Calculated properties

| Compound | Space group | Method | Result |
|---|---|---|---|
| Sr2Ag2Zn3 | C2/m | DFT-r2SCAN | elastic constant (C46) 4.2 GPa |
| V3O2F6 | P-1 | r2SCAN+U | shear modulus 48.9 GPa; Young's modulus 124 GPa; Poisson ratio 0.27; density 3.89 g/cm³; hydrostatic bulk modulus 88.0 GPa; universal anisotropy index 0.88 |
| Tl2CaPbBr6 | P2_1/c | r2SCAN+rVV10 | mean Bader charge (Tl) 0.70 e; mean Bader charge (Ca) 1.56 e; mean Bader charge (Pb) 1.22 e; mean Bader charge (Br) -0.70 e |
| In5Sn4Bi2 | C2/m | DFT-r2SCAN | states at the Fermi level per eV per atom of its element (In 5s) 0.11; states at the Fermi level per eV per atom of its element (In 5p) 0.28; states at the Fermi level per eV per atom of its element (Sn 5s) 0.085; states at the Fermi level per eV per atom of its element (Sn 5p) 0.38; states at the Fermi level per eV per atom of its element (Bi 6s) 0.035; states at the Fermi level per eV per atom of its element (Bi 6p) 0.47 |
| RhPtZnAl | F-43m | DFT-r2SCAN | reflectance (450 nm) 42 %; reflectance (550 nm) 45 %; reflectance (633 nm) 52 %; reflectance (650 nm) 52 % |
| NiCu3 | Cmmm | DFT-r2SCAN | density 9.24 g/cm³ |
| Mo4Cr | I4/m | DFT-r2SCAN | bulk modulus 225 GPa |
| TlBiVI6 | P312 | r2SCAN+U+rVV10 | formation energy -0.61 eV per atom |